First-principles data

compound	case	theory	remark	activation enthalpy at 298 K (from separated reactants, singlet path) [kJ/mol]
gas-phase oxidative-addition pathway from RhCl(CO)2 + HBr to RhHBrCl(CO)2	-	PBE0-D3(BJ)//ωB97X-D3(BJ)	the same calculation in ωB97M-V missed its lab check on activation energies	-39.7
protonolysis reaction SiH2I2(g) + CH3SH(g) → SiH2ISCH3(g) + HI(g)	-	CCSD(T)//ωB97X-D3(BJ)	the same calculation in ωB97M-V missed its lab check on activation energies; part of the path wasn't followed, so the barrier may be higher; its basis overbinds saddles with such heavy atoms, so the barrier is probably too low	72.6
gas-phase reaction Hf(MeCp)2(CH3)2 + SiF(OH)(OSiH3)2 → Hf(OSiF(OSiH3)2)(MeCp)2(CH3) + CH4	second reactant: a molecular model of a silanol beside a fluoride; surface modeled: silica	PBE0-D3(BJ)//ωB97X-D3(BJ)	not checked against measurements	-2.6
the gas-phase ligand exchange WH2Cp2 + SiH3N(CH3)2 → WH(N(CH3)2)Cp2 + SiH4	-	ωB97M-V//ωB97X-D3(BJ)	not checked against measurements; part of the path wasn't followed, so the barrier may be higher	237.8
protolytic ligand substitution of TaBr5(g) with (CH3)2NNH2(g) that produces Ta(CH3N(CH3)NH)Br4(g) and releases HBr(g)	-	PBE0-D3(BJ)//ωB97X-D3(BJ)	the same calculation in ωB97M-V missed its lab check on activation energies	-12.5
the gas-phase reaction MoO2(acac)2 + cyclo[NHSiH2NHSiH2] → MoO(cyclo[NSiH2NHSiH2])(acac)2(OH)	second reactant: a molecular model of a silazane ring of two Si; surface modeled: silicon nitride; acac: acetylacetonate	PBE0-D3(BJ)//ωB97X-D3(BJ)	not checked against measurements; a structure keeps a stray imaginary mode	116.8
the gas-phase protolysis Al(C2H5)3 + PH3 → Al(C2H5)2(PH2) + C2H6	-	r2SCAN-D4//ωB97X-D3(BJ)	the same calculation in ωB97M-V missed its lab check on activation energies	44.7
ligand redistribution SiBr4(g) + SiCl4(g) → SiBr3Cl(g) + SiBrCl3(g)	-	r2SCAN-D4//ωB97X-D3(BJ)	not checked against measurements	210.1